DFT results

1. SnGe (Imm2): r2SCAN+rVV10 DOS within ~0.2 eV of EF 0.067 states/eV per atom
2. PdCd3 (Pm-3m), -1.5% uniaxial strain along [001]: vdW-DF2 computed energy band gap 0.00 eV
3. Au2BiAsO8 (C2), +1% uniaxial strain parallel to [100]: PW91 electron band mass 1.45 m_0
4. SrLa2Sn3O9 (P-3m1): DFT (PBEsol) enthalpy of formation -2.22 eV/atom